DFT results

cubic-derived (Fm-3m) HfO2 (111) film with 2 layers of metal ions and vacuum on both sides, bare surfaces by LDA on r²SCAN+rVV10 geometries (remark: not checked against measurements) => surface energy γ (mean of both faces) 1.26 J m-2, ΔE_tot w.r.t. the bulk P21/c phase 1030.7 meV per cation, polymorph energy of the bulk from which the slab was cut, measured from the monoclinic (P21/c) bulk 166.0 meV per cation, abs. face-to-face vacuum-level offset 0.00 eV